Simulation summary

At the PET-OMAD-S+D3(BJ) (machine-learned potential) level, monoclinic Mo₃S₂SeTe₃ (Cm) (at 6 GPa) shows a min. optical phonon freq. at Γ (imag. as negative) of 90.09 cm-1.
According to PBE0-1/3+SOC, rhombohedral In₃GaAl₃Sb₇ (R3m) has a theoretical minimum direct energy gap of 1.458 eV.
According to r²SCAN, trigonal ordered In₀.₂₅Al₀.₇₅P₀.₇₅As₀.₂₅ (P3m1) (on the lattice of InAl3P3Sb) has a min. optical phonon freq. at Γ (imag. as negative) of 61.64 cm-1.
At the PBEsol level, cubic Rh₂CuV (Fm3̄m) (remark: doubtful: the average over energy may be far from the value at the Fermi level itself, and can even change the other way) shows an electronic density of states near the Fermi level (within about 0.2 eV) of 0.448 states/eV per atom.
According to HSE06, Ti2RhPtIn2 (P-6m2) has a bulk modulus B_0 of 158 GPa.
At the r²SCAN level, Zr2Zn2Al3In (Fmmm) shows an E_form of -0.5 eV per atom.
According to HSE06, orthorhombic HfRh₂Zn (Immm) has a volume per atom of 15 Å³ per atom.
At the LDA level, InGaAl2As2Sb2 (P2) shows a frequency of the highest optical mode at Γ in the computed cell of 341.7 cm-1.
At the HSE06 level, cubic MgY₃C (Pm3̄m) (+2% uniaxial strain along [110]) (remark: without LO-TO splitting) shows a highest optical phonon frequency at Γ of 302 cm-1.
At the HISS level, tetragonal Cs₂TeI₄ (I4/mmm) shows a conduction-band effective mass of 0.55 m0.
According to PBEsol, YNbSe4 (C2/c) (+2% biaxial strain in the (010) plane) (remark: without LO-TO splitting) has a highest optical phonon frequency at Γ of 269 cm-1.
At the rVV10 level, ReSSe (P-3m1) shows an electronic density of states near the Fermi level (within about 0.2 eV) of 0.670 states/eV per atom, an arithmetic mean of the Voigt and Reuss shear moduli of 24.28 GPa, a Young's modulus E in the Hill approximation of 62.61 GPa, a single-crystal elastic constant C11 of 158.7 GPa, a single-crystal elastic constant C12 of 7.41 GPa and a single-crystal elastic constant C13 of 28.36 GPa.
At the r²SCAN+D3(BJ) level, trigonal HfN₂O₆F₂ (P3̄m1) (remark: doubtful: two programs disagree under rVV10; without LO-TO splitting) shows a highest optical phonon frequency at Γ of 1137 cm-1.
According to HSE06+D3(BJ), Cu2TeI3Br3 (P1) (remark: doubtful: this method may have relaxed the cell to another structure than the given one) has a volume per atom of 30 Å³ per atom.
According to PBEsol, BaLaI5 (C2/c) has a volume per atom of 38 Å³ per atom.
At the PBEsol on HSE06 bands + spin-orbit coupling level, Sc3InN4 (P4/mmm) (+1.5% uniaxial strain along [001]) (remark: doubtful) shows a μ_e along the stress axis at room temperature of 0.079 cm2/V·s and a μ_p (∥ stress, 300 K) of 15.26 cm2/V·s.
At the PBEsol level, tetragonal Pt₂CuGa (I4/mmm) shows a min. optical phonon freq. at Γ (imag. as negative) of 87.13 cm-1.
At the HISS level, trigonal Co₂Al₂Si (P3̄m1) (+2% uniaxial strain along [0001]) shows a volume per atom of 12 Å³ per atom.
According to rMS-RPBEl, triclinic AuAlSeS (P1̄) has a directionally averaged hole effective mass (harmonic mean) of 0.409 m0 and a ΔH_mix relative to AuAlS₂ (C2/c) and AuAlSe₂ (C2/c) of 16.45 meV/atom.
According to PET-OMat-S (machine-learned potential), tetragonal NaInTe₂ (I4̄2d) has an arithmetic mean of the Voigt and Reuss shear moduli of 6.55 GPa, a Young's modulus E in the Hill approximation of 17.78 GPa, a single-crystal elastic constant C11 of 30.69 GPa, a single-crystal elastic constant C12 of 17.18 GPa, a single-crystal elastic constant C13 of 17.87 GPa and a single-crystal elastic constant C33 of 21.62 GPa.
According to r²SCAN+D3(BJ)-ATM, tetragonal BaIn₂O₄ (I4₁/amd) has a min. optical phonon freq. at Γ (imag. as negative) of 99.01 cm-1, a mean high-frequency relative permittivity of 4.017, a direction-averaged n(0) of 2.004 and a refractive index difference n_e − n_o of 0.000.
At the MS1 level, monoclinic ordered Cs₀.₅Rb₀.₅AgBr₀.₅Cl₁.₅ (Cm) shows a volume per atom of 34 Å³ per atom.
At the HISS level, tetragonal Ru₂Ni (I4/mmm) shows an elastic Debye temperature θ_D of 503.9 K.
According to PBEsol, rhombohedral BAl₆P₆As (R3m) has an E_form of -0.4 eV per atom.
At the PBEsol level, monoclinic NaO₃ (P2₁) (+1% uniaxial strain along [001], other dimensions held) shows an electronic density of states near the Fermi level (within about 0.2 eV) of 1.168 states/eV per atom.
According to LDA, trigonal CMo₂ (P3̄m1) has a volume per atom of 12 Å³ per atom.
At the HSE06 level, orthorhombic Ca₃SeC₃ (Cmmm) (+0.5% uniaxial strain along [010]) shows a volume per atom of 21 Å³ per atom.
At the r²SCAN level, trigonal Ga₂AlPAs₂ (P3m1) (+1.5% biaxial strain in the (0001) plane) shows a theoretical minimum direct energy gap of 1.380 eV.
According to optPBE-vdW, orthorhombic CsBaBr₃ (Pnma) has a min. optical phonon freq. at Γ (imag. as negative) of 15.66 cm-1.
At the PET-OMat-S (machine-learned potential) level, rhombohedral ordered In₀.₂Ga₀.₈P (R3m) shows a volume per atom of 22 Å³ per atom.
According to GW (G₀W₀@r²SCAN), orthorhombic AuC₂N₃ (Cmcm) has a theoretical minimum direct energy gap of 3.440 eV.
In experiments on unstrained KNbO3 (Amm2), the electronic permittivity is 4.69 and the refractive index is 2.23. According to r²SCAN, rhombohedral KNbO3 (R3m) (+2% biaxial strain in the (11-20) plane) has a min. optical phonon freq. at Γ (imag. as negative) of 163.8 cm-1, a mean high-frequency relative permittivity of 4.659 and a direction-averaged n(0) of 2.159.